DFT results

At the PET-MAD-S 1.6 (machine-learned potential) level, BiTe (bismuth monotelluride) (P6₃/mmc) (remark: doubtful: it includes the strain energy of another functional's geometry) shows a ΔE relative to P3̄m1 of 340.3 meV per atom.
According to GFN1-xTB (tight binding), ordered Si₀.₅Sn₀.₅ (P6₃/mmc) has a ΔE relative to P3̄m1 of -123.4 meV per atom.